First-principles data

Calculations on near-interfacial V_O in an amorphous ZrO<sub>2</sub>/Al<sub>2</sub>O<sub>3</sub> bilayer, both layers amorphous (1.9 Å into the a-Al<sub>2</sub>O<sub>3</sub> from interface 1) with HSE06 (remark: one site in one model; a metastable level; includes a wider rearrangement of the stack; this method missed its lab check) yield a transition level above valence band of amorphous ZrO2 (+1/0) of 2.98 eV. With TASK, we obtain for near-interfacial V_O in an amorphous ZrO<sub>2</sub>/SiO<sub>2</sub> bilayer, both layers amorphous (a-SiO<sub>2</sub> side, 4.1 Å from interface 2, site with 2 Si nearest neighbors) (remark: one site in one model; not converged with the cell's size; the same calculation in HSE06 missed its lab check) a transition level above valence band of amorphous ZrO2 (+2/0) of 1.87 eV.